## the aqueous equilibrium [Ca(H2O)9]²⁺ + HO2⁻ ⇌ [Ca(HO2)(H2O)6]⁺ + 3 H2O, ligand, in any protonation state: peroxide
r2SCAN-D4/SMD//B3LYP-D4 with no outer waters results
remark: the same calculation in ωB97M-V/SMD missed its lab check; the method's mean absolute error on like measurements is 8.8 log units
log₁₀ K$_{bind}$ (25 °C): 11.0